r²SCAN gives non-crystalline Al$_{0.55}$Hf$_{0.45}$O$_{1.171}$N$_{0.37}$ (remark: a learned potential made the glass) a static dielectric constant of 14.875. r²SCAN predicts that amorphous In92Sn8 oxide (remark: a learned potential made the glass) has a static dielectric constant of 15.352. r²SCAN predicts that non-crystalline (In$_{2}$O$_{3}$)$_{0.37}$(GeO$_{2}$)$_{0.342}$(SnO$_{2}$)$_{0.205}$(ZnO)$_{0.082}$ (remark: a learned potential made the glass) has a static dielectric constant of 14.078. r²SCAN gives non-crystalline (Al$_{2}$O$_{3}$)$_{0.258}$(HfO$_{2}$)$_{0.44}$(BaO)$_{0.302}$ (remark: a learned potential made the glass) a static dielectric constant of 11.951. r²SCAN predicts that non-crystalline (SiO$_{2}$)$_{0.765}$(Li$_{2}$O)$_{0.13}$(Al$_{2}$O$_{3}$)$_{0.105}$ (remark: a learned potential made the glass) has a static dielectric constant of 5.239. r²SCAN predicts that non-crystalline (SiO$_{2}$)$_{0.78}$(MgO)$_{0.14}$(GeO$_{2}$)$_{0.08}$ (remark: a learned potential made the glass) has a static dielectric constant of 4.826. r²SCAN predicts that non-crystalline Hf$_{0.75}$Si$_{0.25}$O$_{0.898}$N$_{0.735}$ (remark: a learned potential made the glass) has a static dielectric constant of 20.013. r²SCAN predicts that non-crystalline (SnO$_{2}$)$_{0.59}$(MgO)$_{0.21}$(SiO$_{2}$)$_{0.2}$ (remark: a learned potential made the glass) has a static dielectric constant of 11.884.